Calculated properties

* cubic diamond (C), H–Al defect pair (Hᵢ–Al_C), global-minimum configuration found for each charge state: HSE06 (remark: the pair may not be bound) lowest eigenvalue of the elastic dipole tensor in charge state -2, with the Fermi level at the VBM (positive for lattice expansion) 30.8 eV, elastic dipole tensor, middle principal component, q = -2, EF at VBM, positive if the defect expands the lattice 35.3 eV, largest elastic dipole eigenvalue at charge -2, Fermi energy at the valence-band maximum (positive if the lattice expands) 71.5 eV
* the reaction CH3NCH2* → CH3NCH* + H* on Si-terminated ZrSi2(021) (axes c < a < b): RPBE//rev-vdW-DF2 barrier height from the adsorbed reactant to the transition state 0.88 eV, apparent activation energy relative to the gas-phase reactant 0.06 eV
* Mo₃Al (space group Pm-3n), Mo randomly substituted for Al, defect-to-lattice-site ratio 12.0:100, corresponding to 48% of the aluminum positions: r2SCAN on PBEsol geometries approx. Al share of PDOS(EF) 0.0 %, approx. Mo share of PDOS(EF) 100 %
* gaseous TiClBr, name: bromochlorotitanium: ωB97M-V//ωB97X-D3(BJ) (remark: the singlet is spin-contaminated, so the true gap is probably about twice this) ΔE_elec(singlet − triplet) 0.36 eV
* one Re atom on free-standing nanoporous graphene with a H-terminated one-ring pore (6 C atoms removed, 6 rim atoms each bonded to one H), at the saddle point for penetration through the sheet: r2SCAN+rVV10 atom–sheet distance, measured from the sheet's mid-plane 0.75 Å, Bader charge on the Re atom 0.62 e, Hirshfeld magnetic moment of Re 2.37 μB, total magnetization 3 μB, shortest Re–H distance d_min 1.73 Å, shortest Re–C distance d_min 2.01 Å
* amorphous Ga-Zn-O with Ga:Zn = 1:2, metal with the most spin at interstitial H (charge 0; with a neutral H atom or a hole on O): HSE06 on r2SCAN geometries (remark: not checked against measurements; a learned potential made the glass; the isotropic part lacks core polarization; such forms are almost never the stable ones; some sites aren't minima in HSE06; some sites ionize in HSE06) isotropic ⁶⁷Zn hyperfine coupling (mean over 8 sites where that is Zn) -38.0 MHz, isotropic ⁶⁷Zn hyperfine coupling (lowest of 8 sites where that is Zn) -65.0 MHz, isotropic ⁶⁷Zn hyperfine coupling (highest of 8 sites where that is Zn) 34.0 MHz, scatter (1σ) of the isotropic ⁶⁷Zn hyperfine coupling (over 8 sites where that is Zn) 32 MHz
* bare copper(111), reaction Hf(NMe2)4 → Hf(NMe2)3* + NMe2* (Hf(NMe2)4 = tetrakis(dimethylamido)hafnium) at a full inhibitor layer of ethanethiol (bound by EtSH → C2H5S* + ½ H2; 6.1 per nm²), less one molecule per cell,, lateral cell area: 1.48 nm²: optB88-vdW//r2SCAN+rVV10 (remark: not checked against measurements; from a constrained structure, not a true saddle) ΔETS (vs. separated reactants) 1.79 eV, activation barrier from the adsorbed state 2.74 eV
* InGaZnO₄ (space group P2/m), N-for-O substitution (NO), cation-ordered structure, O site coordinated by 2 Ga + 2 Zn, average distance 1.99 Å, total magnetic moment 2 μB for q = +1 and 1 μB for q = 0, metastable configuration for q = 0: HISS + one-dimensional multiphonon theory with HSE06 coupling (remark: one charge is never the lowest (negative U); such values missed their lab check badly, and real capture can be far faster) direct multiphonon-emission cross section for valence-band hole capture at 300 K, q = 0 1.8e-15 cm²
* a regular Zn-O bond near the interface of amorphous Al2O3 on amorphous InGaZn4O7, 0.2 Å into the amorphous Al2O3 from interface 1, total charge 0, reaction: Zn-O + H2 → Zn-H + H-O: HSE06 (remark: one path at one site in one model; not checked against measurements) forward activation energy 1.58 eV, ETS − EFS 0.34 eV, energy change of the reaction (products minus reactants) 1.24 eV
* Rh (space group Fm-3m), F trapped at a vacancy, F next to 9 Rh, including the vacancy's formation, F taken from HF with release of H2: r2SCAN+rVV10 on rescaled r2SCAN geometries (remark: not checked against measurements) E_sol (no ZPE) 3.80 eV, dissolution energy with r2SCAN zero-point correction 3.71 eV
* gas-phase dissociation SiMe(OH)2 → Si(OH)2 + CH3: B2GP-PLYP-D3(BJ)//ωB97X-D3(BJ) (remark: not checked against measurements) energy required to break the bond at T = 0 K 1.70 eV
* HfZrO₄ (space group Pc), La-for-Zr substitution (LaZr), polar orthorhombic phase, Hf and Zr in alternate (001) planes, charge +1, spin 1, about C1 symmetry, nucleus: La with 8 O at 2.29 to 3.00 Å, part of the defect, 4.72 Å from the atom with the most spin: DD-PBE0 on HSE06 geometries (remark: a lower, rearranged state exists; the defect's images may have set the spin's place) integrated spin magnetization in the atom's Voronoi volume 0.042 electrons
* reactant complex of the gas-phase abstraction CuI + H → Cu + HI, 2S+1 = 2: PBE0-D3(BJ)//ωB97X-D3(BJ) (remark: not checked against measurements) enthalpy relative to the separated reactants at 298 K -121.5 kJ mol⁻¹
* polar orthorhombic (space group No. 29) ZrO₂ co-substituted with La (6.25% of cation sites) and Ce (3.12% of cation sites) plus compensating O-site vacancies (1.56% of O sites), unstressed, disorder represented by a single Zr₂₉La₂CeO₆₃ quasirandom cell: LDA (remark: not checked against measurements) ⟨ε∞⟩ 5.53
* Ta at the Σ3 (110) twist grain boundary in bcc Mo, substituting for Mo, 2.37 solute atoms per nm²: r2SCAN + Landauer transport (remark: this method missed its lab check on pure metals' clean boundaries; the solute hardly binds there; the solute's site lies off the boundary plane; may not be converged) solute-induced increase in specific grain boundary resistance 0.048 fΩ m², AR 0.808 fΩ m², ⟨R⟩, average electron reflection probability 48.3 %, Landauer conductance per unit area 0.5978 ×10¹⁵ S/m²
* gaseous AuMe(PH3), name: methyl(phosphine)gold: ωB97M-V//ωB97X-D3(BJ) C 2p contribution to the orbital from which the electron is removed in vertical ionisation 52 %, Au 6s contribution to the orbital from which the electron is removed in vertical ionisation 28 %, Au 5d contribution to the orbital from which the electron is removed in vertical ionisation 11 %, RMS radius of the orbital vacated by vertical ionization 1.7 Å
* RuSi (space group Pm-3m), B trapped at a vacancy of Si: RPBE on rescaled r2SCAN geometries (remark: not checked against measurements) log₁₀ cv for 50% B trapping at 100 °C (cv in vacancies per host atom) -19.2, log₁₀ cv for 50% B trapping at 400 °C (cv in vacancies per host atom) -11.1, log₁₀ cv for 50% B trapping at 800 °C (cv in vacancies per host atom) -7.3
* gaseous TiCl3(NHiPr): PBE0-D3(BJ) closest Ti-Cl separation between the central atom and its ligands 2.184 Å, longest center-to-ligand Ti-Cl distance 2.200 Å, Ti-N internuclear separation (center-ligand) 1.823 Å, central Ti atomic charge from intrinsic atomic orbitals 1.24 e, net Bader charge on the Ti center 2.08 e
* removal of one chlorine atom from an isolated SnFCl₃ molecule to leave SnFCl₂: PBE0-D3(BJ)//ωB97X-D3(BJ) (remark: not checked against measurements) energy required to break the bond at T = 0 K 3.49 eV
* gas-phase dissociative electron attachment e⁻ + SnMe3(tBu) → SnMe3⁻ + tBu: ωB97M-V//ωB97X-D3(BJ) (remark: not checked against measurements) thermodynamic energy threshold E_thr at 0 K 1.03 eV
* ferroelectric Pca21-phase ZrO₂ with uncompensated V_O (1.56% of O sites), fully relaxed (zero stress), Zr₃₂O₆₃ supercell, single ferroelectric domain, Voigt axes 1 ∥ long lattice vector and 3 ∥ P counted from fluorite: HSE06 (remark: not checked against measurements) e33 -1.56 C/m², e31 -1.89 C/m², e32 -1.77 C/m², e15 -0.30 C/m², e24 0.64 C/m²
* an isolated pair of neutral Ni and Xe atoms, lowest electronic state found, relative to the separate atoms: scalar-relativistic MP2 (remark: not checked against measurements) interaction potential at an internuclear distance of 1.4 Å 23.03 eV, interaction potential at an internuclear distance of 2.2 Å 0.453 eV, interaction potential at an internuclear distance of 2.4 Å 0.088 eV, interaction potential at an internuclear distance of 2.6 Å -0.040 eV
* non-crystalline In–Ga–Zn oxide with [In]:[Ga]:[Zn] = 3:1:2, In atom (bonded to 5 O; to 4 O without the defect; 3.76 Å from the defect) at interstitial H (charge -1; as H on metal; nearest metals Ga at 1.6 Å, In at 2.2 Å, Zn at 3.2 Å, Zn at 3.3 Å and Zn at 3.3 Å): HSE06 on r2SCAN geometries (remark: such values missed their lab check, which had only other elements; a learned potential made the glass; usually not the lowest form at this charge) ¹¹⁵In NQCC (C_Q) 256 MHz
* the reaction SiH3F* → SiH3* + F* on Si-terminated Mo3Si(110): rev-vdW-DF2 (remark: this method missed its lab check) barrier height from the adsorbed reactant to the transition state 0.51 eV, apparent activation energy relative to the gas-phase reactant -1.05 eV
* gas-phase dissociative ionization e⁻ + TiCp2Cl → TiCpCl⁺ + Cp + 2 e⁻: B2GP-PLYP-D3(BJ)//ωB97X-D3(BJ) (remark: not checked against measurements) thermodynamic energy threshold E_thr at 0 K 10.54 eV
* Al₈Mo₃ (space group C2/m), (101)-oriented single crystal, current direction [010], completely diffuse boundary scattering at the surfaces: r2SCAN + a Boltzmann size-effect model (remark: not checked against measurements; its bulk resistivity comes from a calculation that missed its lab check; it has a gap in HSE06, so may be no metal) square-wire resistivity at 295 K and 5 nm linewidth 2140 uOhm cm, square-wire resistivity at 295 K and 10 nm linewidth 1350 uOhm cm, square-wire resistivity at 295 K and 20 nm linewidth 902 uOhm cm
* bare ruthenium(0001), reaction [C2H5S]* + Ru(tmm)(CO)3 → [C2H5S]Ru(tmm)(CO)2* + CO (Ru(tmm)(CO)3 = tricarbonyl(trimethylenemethane)ruthenium) at a full inhibitor layer of ethanethiol (bound by EtSH → C2H5S* + ½ H2; 6.3 per nm²), less one molecule per cell,, lateral cell area: 1.57 nm²: rev-vdW-DF2//r2SCAN+rVV10 (remark: not checked against measurements; other bonds change too; the top may be a constrained point on the way into the layer) ΔETS (vs. separated reactants) 2.60 eV
* V_O defect in amorphous In-Ga-Zn oxide, In/Ga/Zn = 1/4/1, 174-atom model no. 6: HISS + transition-state theory with r2SCAN prefactors (remark: a learned potential made the glass; not checked against measurements; the highest saddle's energy is only estimated) activation energy Ea for diffusion of the defect with charge +2 between 100 and 400 °C 2.07 eV, Arrhenius pre-exponential of the diffusivity as log10(D0 in cm²/s), q = +2, T = 100–400 °C -1.5
* La-substituted Al₀.₈₃Sc₀.₁₇N in the layered hexagonal phase, kept flat, with La at 2.08% cation-site occupancy, unstressed, disorder represented by a single Al₃₉Sc₈LaN₄₈ quasirandom cell: r2SCAN+rVV10 Q_Bader(Al), mean 2.51 e, Q_Bader(La), mean 1.75 e, Q_Bader(Sc), mean 1.88 e, Q_Bader(N), mean -2.39 e
* wurtzite GaN alloyed with Ca and Zr at 16.7% and 16.7% of the cation sites, respectively, unstressed, one Ga₃₂Ca₈Zr₈N₄₈ SQS, +P to −P along the lowest unconstrained path located, 48 f.u. switched: r2SCAN+rVV10 (remark: not checked against measurements) polarization reversal barrier 65.5 meV per formula unit
* oxidative attack of peracetic acid on the Ge–Si bond of GeH(GeH₃)₂–SiH₃ (a cluster mimicking SiGe) in aqueous medium, 3 extra explicit waters, c(etchant) = 1 mol/L, oxidation in one step: ωB97M-V/C-PCM//B3LYP-D4 (remark: this method missed its lab check) ΔGRC relative to isolated reactants (T = 25 °C) 37.5 kJ mol⁻¹, Gibbs energy of the transition state relative to the separated reactants (Ge-O forms, Si-O forms, Ge-Si breaks, O-O breaks and 4 H transfers, 25 °C) 122.5 kJ/mol, G(product complex) − G(separated reactants) at 25 °C -385.3 kJ mol⁻¹
* vacancy-compensated Lu-doped ZrO₂ (monoclinic, P21/c) with 18.8% Lu on cation sites and 4.69% vacancies on O sites, unstressed, disorder represented by a single Zr₂₆Lu₆O₆₁ quasirandom cell: r2SCAN+rVV10 (remark: not checked against measurements; the monoclinic phase is strongly distorted) K_VRH 161 GPa, polycrystalline shear modulus in the Hill approximation 75 GPa